FeSiB (space group Cmcm, orthorhombic) by r2SCAN -> elastic shear modulus 89 GPa, modulus of elasticity 225 GPa
Ge2Te3 (space group C2/m, monoclinic) by r²SCAN+rVV10 -> elastic shear modulus 6 GPa, modulus of elasticity 15 GPa
Rb6AlSb3 (space group P21/m) by r2SCAN -> elastic shear modulus 7 GPa, modulus of elasticity 19 GPa
schreibersite (triiron phosphide) by r2SCAN -> elastic shear modulus 73 GPa, modulus of elasticity 193 GPa
manganese(II) tungstate (space group P2/c, monoclinic) by r2SCAN -> elastic shear modulus 56 GPa, modulus of elasticity 149 GPa
zinc dichloride (space group I-42d, tetragonal) by r2SCAN -> elastic shear modulus 7 GPa, modulus of elasticity 17 GPa
W2Si (space group I4/mcm, tetragonal) by r2SCAN -> elastic shear modulus 147 GPa, modulus of elasticity 378 GPa
FeMnY2O6 (space group P21/c, monoclinic) by r²SCAN+U -> elastic shear modulus 78 GPa